Calculated properties

Q: What does r2SCAN+rVV10 give for RbFePuSe3 (No. 11)?
A: The Bader partial charge averaged over Rb sites is 0.81 e, the Bader partial charge averaged over Fe sites is 0.80 e, the Bader partial charge averaged over Pu sites is 1.73 e and the Bader partial charge averaged over Se sites is -1.11 e.

Task: estimate the r2SCAN+rVV10 result for Cs2CrNp2Se6 (C2/m).
Answer: Cr–Se nearest-neighbor distance 2.62 angstrom, Np–Se nearest-neighbor distance 2.86 angstrom and Cs–Se nearest-neighbor distance 3.55 angstrom